Computed values

[r2SCAN+rVV10] potassium thorium sulfide K₂ThS₃ in C2/m: volume = 28.6 Å³/atom
[r2SCAN+rVV10] cesium palladium phosphide CsPd₂P₂ in I4/mmm, (103) slab: surface energy = 0.60 J/m2
[r2SCAN+rVV10] Hf8P9Se7 in P4mm: density = 8.81 g/cm³, energy above competing phases = 79 meV/atom, cohesive energy = 5.53 eV/atom, states at Fermi level = 0.23 per eV per atom
[HSE06 defect and phase energies in mass-action equilibrium] GaSe, doped with 10^17.4 cm⁻³ Cd, grown at 900 °C with anion share 0.98 and 10^−2.5 bar of hydrogen (remark: in holes, at the solubility limit): log10 of the doping limit per cm³ = 16.03
[r2SCAN+rVV10] PtSbS in P213: formation energy = -0.47 eV/atom
[drift-diffusion with the PBEsol/HSE06 barrier] WC/2.8 nm HfO₂/0.4 nm SiO₂ gate stack: threshold voltage = -0.0316 V
[DFT-r2SCAN] calcium gold sulfide Ca₂₆AuS₂₇ in I4/mmm: volume = 23.0 Å³/atom
[DFT-r2SCAN] sodium aluminum titanium oxide NaAlTi₂O₆ in R3̄: magnetic moment = 0.00 μB/atom
[DFT-PBE] Cl–Si(O)(O)–O–Si(NH)–H dimers at +1% strain: strain and crowding energy = 1.43 eV per dimer, ionisation energy = 5.02 eV
[DFT-r2SCAN] Lu-Ni-Ga compound LuNiGa₄ in Cmcm: density = 8.71 g/cm³, energy above competing phases = -2 meV/atom, cohesive energy = 3.90 eV/atom, states at Fermi level = 0.27 per eV per atom
[r2SCAN+D4] ThNCl (thorium nitride chloride) in P4/nmm, (001) slab: ionization potential = 6.03 eV
[r2SCAN+rVV10] HgCrO4 in Cmcm, (112) surface, no spin: ionization potential = 7.06 eV